Simulation summary

With HSE06@PBE, we obtain for a neutral vacant Te site (site 3 of 3) in a sheet of Ga<sub>2</sub>TeSe (calculated in a cell of 36 atoms) (remark: doubtful) an electron affinity χ of 3.91 eV.
With DFT (LDA), we obtain for NaZn<sub>2</sub>Ga<sub>2</sub> (100) [I4/mmm] (5.9 Å thin film) a calculated band gap of 0.00 eV.